DFT results

| compound | method | internal Si-I bond length of the adsorbate [angstrom] |
|---|---|---|
| SiH<sub>3</sub>I/CoSi<sub>2</sub>(110) with mixed Co/Si termination | rev-vdW-DF2 | 2.89 |